crystal; case; method; remark; isotropic hyperfine parameter A_iso of ¹⁴N [MHz]; nitrogen-14 anisotropic hyperfine parameter (A∥ − a)/2 [MHz]
AlN; Tc incorporated on the Al sublattice (Tc(Al)), charge +2, spin 1, about C3v symmetry, nucleus: N with 4 Al at 1.88 to 1.96 Å, 2.92 Å from the atom with the most spin; r2SCAN on HSE06 geometries; in a test radical the isotropic part was over 25% off the all-electron value; -0.61; 0.10